Calculations on 2H-Au with BLYP (remark: without LO-TO splitting) yield an ω_max(Γ) of 105 1/cm. With r2SCAN meta-GGA, we obtain for ScPt2Ag (P4/mmm) a volume per atom of 16.8 A^3/atom. With HSE06 hybrid DFT, we obtain for Cu3Au-type Pt₃Ti (uniaxial [111] strain of +1%) a minimum optical phonon frequency ω_min at the Γ point (imaginary modes negative) of 95.03 1/cm. Calculations on Ba3NiO4 (R-3c) (+1.2% uniaxial strain along [11-20]) with DFT (PBEsol) yield a calculated Eg of 0.58 eV. With DFT (PBEsol), we obtain for Cu₃Ti (P4/mmm) an average DOS within approximately ±0.4 eV of the Fermi level of 1.361 states/eV per atom, a DOS spin polarization near EF of 12.04 %, an isotropic shear modulus μ (Hill approximation) of 33.93 GPa, a Young's modulus (Voigt–Reuss–Hill average) of 94.52 GPa, a c11 of 161.9 GPa and a c12 of 138.8 GPa. Calculations on GaCu₂AgO₄ (I4̄2m) with DFT (PBEsol) yield a volume per atom of 11.5 A^3/atom. With DFT (PBEsol), we obtain for Ir₂Te (P6₃/mmc) a volume per atom of 18.3 A^3/atom. With v2-sregTM, we obtain for ZrS₂ (R3̄m) (biaxially strained by +1% in the (0001) plane) a calculated smallest valence-to-conduction band gap at the same k-point of 1.580 eV. With HISS, we obtain for NaO₃ (P2₁) (remark: doubtful: it relaxed to a cell whose proportions differ from the given one's by over 8%) an average DOS within approximately ±0.2 eV of the Fermi level of 0.553 states/eV per atom. Calculations on Hg₃K₆O (C2/m) (at p = 3 GPa) with LDA (VWN) yield an average DOS within approximately ±0.2 eV of the Fermi level of 0.501 states/eV per atom. With MACE-MPA-0 (machine-learned potential), we obtain for PtSc₃O (Pm3̄m) an isotropic shear modulus μ (Hill approximation) of 51.86 GPa, a Young's modulus (Voigt–Reuss–Hill average) of 135.1 GPa, a c11 of 165.9 GPa, a c12 of 87.89 GPa, a c44 of 62.74 GPa and a ν_VRH of 0.302. With r2SCAN meta-GGA, we obtain for AlGaIn₂As₃P (Cm) (+2% biaxial (001) strain at constant perpendicular cell length) a calculated Eg of 0.74 eV.